First-principles data

AlH(CH3)2Cl + RuCl3 → Ru(CH3)Cl3 + AlH(CH3)Cl reaction with all species adsorbed on Al-terminated RuAl(100) by harmonic transition-state theory on optB88-vdW//rev-vdW-DF2 (remark: the same calculation in rev-vdW-DF2 missed its lab check on barriers; a bond is so stretched that an adsorbate may be little more than its pieces; the barrier may be too low, as DFT didn't follow the whole path; a lower minimum lies just before the saddle) -> log10 of the forward rate constant in s⁻¹ (200 °C, per site at unit coverages) 6.6, log10 of the forward rate constant in s⁻¹ (300 °C, per site at unit coverages) 7.5, log10 of the forward rate constant in s⁻¹ (400 °C, per site at unit coverages) 8.2
decomposition of chemisorbed or physisorbed Hf(NH2)I2 to surface-bound Hf(NH)I2 and H on Hf/N-terminated HfN(100) by harmonic transition-state theory on r2SCAN+rVV10//rev-vdW-DF2 (remark: the same calculation in rev-vdW-DF2 missed its lab check on barriers; the program warned about an electronic state; the barrier may be too low, as DFT didn't follow the whole path) -> log10 of the forward rate constant in s⁻¹ (200 °C) 7.4, log10 of the forward rate constant in s⁻¹ (300 °C) 8.4, log10 of the forward rate constant in s⁻¹ (400 °C) 9.1, log10 of the backward rate constant in s⁻¹ (300 °C, per site at unit coverages) 1.6
surface reaction CH3CH2CH2CH_ads → CH3CH2CH2C_ads + H_ads on single-crystal Ir(211) by harmonic transition-state theory on r2SCAN+rVV10//rev-vdW-DF2 (remark: the same calculation in rev-vdW-DF2 missed its lab check on barriers) -> log10 of the forward rate constant in s⁻¹ (200 °C) 11.5, log10 of the forward rate constant in s⁻¹ (300 °C) 11.8, log10 of the forward rate constant in s⁻¹ (400 °C) 12.0, log10 of the backward rate constant in s⁻¹ (300 °C, per site at unit coverages) 5.1
the reaction Mo(N(CH3)2)* → Mo* + N(CH3)2* on Mo(110) by harmonic transition-state theory on rev-vdW-DF2 (remark: this method missed its lab check on barriers) -> log10 of the forward rate constant in s⁻¹ (200 °C) 7.9, log10 of the forward rate constant in s⁻¹ (300 °C) 8.7, log10 of the forward rate constant in s⁻¹ (400 °C) 9.3, log10 of the backward rate constant in s⁻¹ (300 °C, per site at unit coverages) 7.3
decomposition of surface-bound Co(PF3)4 to surface-bound Co(PF3)3 and PF3 on silicon-terminated CoSi2(111) by harmonic transition-state theory on optB88-vdW//rev-vdW-DF2 (remark: the same calculation in rev-vdW-DF2 missed its lab check on barriers; the surface itself rearranges; the saddle is mainly another motion than the bond's breaking) -> log10 of the forward rate constant in s⁻¹ (200 °C) 6.0, log10 of the forward rate constant in s⁻¹ (300 °C) 7.1, log10 of the forward rate constant in s⁻¹ (400 °C) 7.9
surface reaction CH2NH(ads) → CH2N(ads) + H(ads) on the Mo/N-terminated (001) plane of β-Mo2N by harmonic transition-state theory on r2SCAN+rVV10//rev-vdW-DF2 (remark: the same calculation in rev-vdW-DF2 missed its lab check on barriers) -> log10 of the forward rate constant in s⁻¹ (200 °C) 1.1, log10 of the forward rate constant in s⁻¹ (300 °C) 3.3, log10 of the forward rate constant in s⁻¹ (400 °C) 4.8, log10 of the backward rate constant in s⁻¹ (300 °C, per site at unit coverages) 2.2, log10 of the reaction probability per collision from the gas (300 °C) 0.0
reaction CH3C(CH)OH* + O* → CH3C(C)OH* + OH* on the Ru(0001) surface by harmonic transition-state theory on rev-vdW-DF2 (remark: this method missed its lab check on barriers) -> log10 of the forward rate constant in s⁻¹ (200 °C, per site at unit coverages) 1.0, log10 of the forward rate constant in s⁻¹ (300 °C, per site at unit coverages) 3.3, log10 of the forward rate constant in s⁻¹ (400 °C, per site at unit coverages) 4.9, log10 of the backward rate constant in s⁻¹ (300 °C, per site at unit coverages) 4.4
dissociation of adsorbed SiHCl into SiCl* and H* on Si-terminated NiSi2(111) by harmonic transition-state theory on RPBE//rev-vdW-DF2 -> log10 of the forward rate constant in s⁻¹ (200 °C) 9.6, log10 of the forward rate constant in s⁻¹ (300 °C) 10.2, log10 of the forward rate constant in s⁻¹ (400 °C) 10.7, log10 of the backward rate constant in s⁻¹ (300 °C, per site at unit coverages) 10.1
surface reaction CHNC_ads → CNC_ads + H_ads on single-crystal Co(0001) by harmonic transition-state theory on rev-vdW-DF2 (remark: this method missed its lab check on barriers) -> log10 of the forward rate constant in s⁻¹ (200 °C) 7.6, log10 of the forward rate constant in s⁻¹ (300 °C) 8.5, log10 of the forward rate constant in s⁻¹ (400 °C) 9.2, log10 of the backward rate constant in s⁻¹ (300 °C, per site at unit coverages) 8.3
adsorbed W(OH)Cl4 + adsorbed H → adsorbed WCl4 + adsorbed H2O on Si-terminated tetragonal WSi2(112) by harmonic transition-state theory on optB88-vdW//rev-vdW-DF2 (remark: the same calculation in rev-vdW-DF2 missed its lab check on barriers; the surface itself rearranges; a lower path, on which other bonds change too, may exist; a much lower path may exist; only an estimate, as no saddle converged; a reactant or product has no intact minimum; further bonds break past the saddle) -> log10 of the forward rate constant in s⁻¹ (200 °C, per site at unit coverages) -17.8, log10 of the forward rate constant in s⁻¹ (300 °C, per site at unit coverages) -12.4, log10 of the forward rate constant in s⁻¹ (400 °C, per site at unit coverages) -8.6
CH3CH2CH2CH3_ads → CH3CH2CH2CH2_ads + H_ads step on the Ru/Si-terminated surface of CsCl-type RuSi(110) by harmonic transition-state theory on optB88-vdW//rev-vdW-DF2 (remark: the same calculation in rev-vdW-DF2 missed its lab check on barriers) -> log10 of the forward rate constant in s⁻¹ (200 °C) 1.0, log10 of the forward rate constant in s⁻¹ (300 °C) 2.9, log10 of the forward rate constant in s⁻¹ (400 °C) 4.2, log10 of the backward rate constant in s⁻¹ (300 °C, per site at unit coverages) 7.8, log10 of the reaction probability per collision from the gas (300 °C) -8.5
surface reaction Ir(CH2CCH2)(CO)3(a) → Ir(CO)3(a) + CH2CCH2(a) over Si-terminated IrSi(011) (axes b < a < c) by harmonic transition-state theory on RPBE//rev-vdW-DF2 -> log10 of the forward rate constant in s⁻¹ (200 °C) 7.7, log10 of the forward rate constant in s⁻¹ (300 °C) 8.6, log10 of the forward rate constant in s⁻¹ (400 °C) 9.3, log10 of the backward rate constant in s⁻¹ (300 °C, per site at unit coverages) 6.4